Calculations on CdHgZnS3 (P3m1) with PBE+D3(BJ) yield an incompressibility of 62 GPa. With DFT-PBEsol, we obtain for Hf2 Mo1 N5 Ti2 (I4mm) a heat of formation of -1.63 eV atom⁻¹.